crystal & case & method & remark & length of the O–C bond [angstrom] & height relative to the topmost heavy atom of the surface before adsorption [angstrom] \\
\hline
(101) surface of α-cristobalite SiO$_2$ with a single-silanol density of 4.9 nm⁻² & O atom (in C2HO3Ru; bonded to C; one of 2 alike) of the adsorbed product of the step O-Ru(C5H5)(CO)2* + H2O → O-Ru(OH)(CO)2* + CpH (earlier: RuCpEt(CO)2 binds at O-H and loses Et as C2H6), at a coverage of 0.61/nm² & r2SCAN+rVV10 & the product may have lower forms & 1.14 & 1.6 \\